First-principles data

1. bare RuAl(110), surface Al atom (bonded to 6 Ru and 4 Al, and to N of the adsorbate; level with the adsorbate-free surface's top heavy atom) beside intact adsorbed pyrrole, coverage 1.00 per nm²: r2SCAN+rVV10 smallest bonded Al–Ru distance 2.57 angstrom, d<sub>max</sub>(Al–Ru) 2.66 angstrom, minimum bond distance r<sub>min</sub>(Al–Al) 2.95 angstrom, max. Al-Al bond distance 3.00 angstrom, Al–N bond length to the adsorbate 2.03 angstrom